DFT results

Q: What does HSE06 give for IrThSb (space group F-43m, No. 216)?
A: The theoretical Eg is 1.14 eV.

Task: estimate the PBEsol result for Cd₂MgLi₃P₃ (space group Imm2, No. 44).
Answer: theoretical Eg 1.19 eV